DFT results

Calculations on the Ga–Cl complex (Ga_{Si}–Cl_{C}) in 4H-SiC (4H polytype, charge -1, spin 1/2, on the hexagonal site of C and the hexagonal site of Si, about C1 symmetry, nucleus: C with 4 Si at 1.87 to 1.90 Å, 4.38 Å from the atom with the most spin) with r²SCAN on HSE06 geometries (remark: in a test radical the isotropic part was over 25% off the all-electron value) yield a ¹³C Fermi contact term a of 23.8 MHz and a dipolar ¹³C hyperfine coupling constant T (A∥ = a_iso + 2T) of 1.36 MHz. With HSE, we obtain for the C–Mg complex (C_{i}–Mg_{C}) in diamond (C) (charge -1, spin 1/2, about Cs symmetry, nucleus: C with 4 C at 1.41 to 1.60 Å and 1 Mg at 2.31 Å, 1.41 Å from the atom with the most spin) a ¹³C Fermi contact term a of -27.6 MHz, a dipolar ¹³C hyperfine coupling constant T (A∥ = a_iso + 2T) of -1.02 MHz, a local spin population from Voronoi analysis of -0.003 electrons, a site-projected net spin of s character (PAW sphere) of -0.004 electrons and an integrated p spin density inside the atomic PAW sphere of -0.020 electrons.